Simulation summary

Task: estimate the r2SCAN+rVV10 result for the reaction PH3(g) → PH2* + H* (dissociative adsorption) at the two atoms of one dimer (bare Ge and bare Ge) on Si(001)-(2×1):H surface, apart from the reacting sites (2.36 nm² surface cell).
Answer: zero-point correction to the activation barrier (from the adsorbed state) -0.10 eV, zero-point correction to the transition-state energy (relative to the separated reactants) -0.01 eV, zero-point correction to the adsorption energy before reaction 0.09 eV and zero-point correction to the reaction energy (from the separated reactants to the product) 0.04 eV

Q: What does r2SCAN+rVV10 give for the etch step (*Si)2(*SiH)Si(OCH3) + HF(g) → (*Si)2SiF(OCH3) + *SiH2 (HF breaking the Si-Si dimer bond) on silicon (100) surface in the 2×1 reconstruction with one hydrogen atom at each end of every dimer (1.18 nm² surface cell)?
A: The zero-point correction to the activation barrier (from the adsorbed state) is -0.16 eV, the zero-point correction to the transition-state energy (relative to the separated reactants) is -0.08 eV, the zero-point correction to the adsorption energy before reaction is 0.08 eV and the zero-point correction to the reaction energy (from the separated reactants to the product) is 0.03 eV.

Task: estimate the r2SCAN+rVV10 result for the reaction O-H* + HfCl4 → O-HfCl3* + HCl (first ligand exchange) on Ge(100)-(2×1), with one OH and one H on each dimer, and every OH on the same side of the row (1.28 nm² cell).
Answer: zero-point correction to the activation barrier (from the adsorbed state) -0.12 eV, zero-point correction to the transition-state energy (relative to the separated reactants) -0.07 eV, zero-point correction to the adsorption energy before reaction 0.05 eV and zero-point correction to the reaction energy (from the separated reactants to the separated products) -0.08 eV

Task: estimate the r2SCAN+rVV10 result for the etch step (*O)3Si(NH2) + HF(g) + H2O(g) → (*O)2SiF(NH2) + *OH + H2O(g) (HF breaking the Si-O back bond, with H2O as the proton's relay) on OH-terminated SiO2(101) (α-cristobalite, single silanols, 4.9 OH nm⁻²) (1.63 nm² surface cell).
Answer: zero-point correction to the activation barrier (from the adsorbed state) 0.03 eV, zero-point correction to the transition-state energy (relative to the separated reactants) 0.23 eV, zero-point correction to the co-adsorption energy of both molecules before reaction 0.19 eV and zero-point correction to the reaction energy (from the separated reactants to the separated products) 0.12 eV